compound, system, theory, remark, total electron-impact ionization cross section at 10 eV [Å²], total electron-impact ionization cross section at 12 eV [Å²], total electron-impact ionization cross section at 15 eV [Å²], total electron-impact ionization cross section at 20 eV [Å²], total electron-impact ionization cross section at 30 eV [Å²], total electron-impact ionization cross section at 50 eV [Å²]
gaseous ReS2, name: rhenium disulfide, binary-encounter-Bethe (BEB) theory on G0W0 levels//ωB97X-D3(BJ), not checked against measurements, 0.201, 1.27, 3.78, 7.10, 11.1, 13.5
gaseous Si(SH)4, name: tetrakis(sulfanyl)silane, binary-encounter-Bethe (BEB) theory on G0W0 levels//ωB97X-D3(BJ), not checked against measurements, 0.0305, 1.26, 4.22, 9.30, 15.6, 19.7
gaseous TaHF2, name: difluorohydridotantalum, binary-encounter-Bethe (BEB) theory on G0W0 levels//ωB97X-D3(BJ), not checked against measurements; a ground state's spin is unsure, 0.301, 0.694, 1.49, 3.08, 5.31, 7.13
gaseous WOI2, name: diiodooxotungsten, binary-encounter-Bethe (BEB) theory on G0W0 levels//ωB97X-D3(BJ), not checked against measurements, 0.203, 1.59, 4.66, 8.96, 13.9, 16.9
gaseous Hf(OMe)4(SMe2), name: (dimethyl sulfide)tetramethoxohafnium, binary-encounter-Bethe (BEB) theory on Hartree-Fock orbitals with an ωB97M-V threshold, not checked against measurements, 0.191, 0.824, 3.30, 9.28, 19.0, 27.6
gaseous LaCl2(NHMe), name: dichloro(methylamido)lanthanum, binary-encounter-Bethe (BEB) theory on G0W0 levels//ωB97X-D3(BJ), not checked against measurements, 0.132, 1.07, 3.91, 8.21, 13.7, 18.0
gaseous ReOCl, name: chlorooxorhenium, binary-encounter-Bethe (BEB) theory on G0W0 levels//ωB97X-D3(BJ), not checked against measurements, 0.226, 0.786, 2.03, 4.48, 7.55, 9.95
gaseous InCl(OH2), name: aquachloroindium, binary-encounter-Bethe (BEB) theory on G0W0 levels//ωB97X-D3(BJ), not checked against measurements, 0.167, 0.930, 2.49, 4.79, 7.80, 10.3